{"formula": "titanium disilicide", "sg": "No. 70", "case": "randomly distributed Mg_Ti substitutional defects, 9% of Ti sites, equivalent to 2.9 per 100 total lattice sites", "xc": "PBEsol", "closest Mg···Mg contact [Å]": 3.18, "minimum Mg–Ti nearest-neighbor distance [Å]": 3.13, "minimum Mg–Si nearest-neighbor distance [Å]": 2.59, "closest Ti···Ti contact [Å]": 3.13, "minimum Ti–Si nearest-neighbor distance [Å]": 2.47, "closest Si···Si contact [Å]": 2.44}